DFT results

MgSnP2O8 (C2/m, no. 12) / r²SCAN / hole mass (harmonic mean over directions) 2.036 m_e / median energy of the optical transitions 12.66 eV
In3P2As (P6_3mc, no. 186) / mBEEF / hole mass (harmonic mean over directions) 0.147 m_e
Y2SSe2 (Immm) / DFT-LDA / hole mass (harmonic mean over directions) 0.362 m_e
Cd2I3Br (Pm) / r²SCAN+D3(BJ) / hole mass (harmonic mean over directions) 0.831 m_e / energy of mixing from CdBr2 and CdI2 in the R-3m structure 7.957 meV/atom
ordered CdTe0.5Se0.5 (P-4m2, no. 115) / BLYP (remark: doubtful: the gap is so narrow that the bands may be inverted) / hole mass (harmonic mean over directions) 0.082 m_e
GeBi2S4 (R-3m, no. 166) / HSE (remark: doubtful) / hole mass (harmonic mean over directions) 0.547 m_e
Rb2ReI6 (Fm-3m, no. 225) / r²SCAN (remark: not the ground state; doubtful) / hole mass (harmonic mean over directions) 0.864 m_e
ScGeBiTe4 (R3m, no. 160) / r²SCAN+rVV10 / hole mass (harmonic mean over directions) 0.318 m_e
RhTeBr (R3m, no. 160) / HSE / hole mass (harmonic mean over directions) 1.093 m_e
BaSrCl4 (R-3m) / GLLB-SC / hole mass (harmonic mean over directions) 1.417 m_e
Zn2InAsN4 (Pmn2_1, no. 31) / GGA-PBEsol (remark: doubtful) / hole mass (harmonic mean over directions) 0.397 m_e
NaTePO5 (P-1, no. 2) / PBEsol+D3(BJ) (remark: doubtful) / hole mass (harmonic mean over directions) 1.207 m_e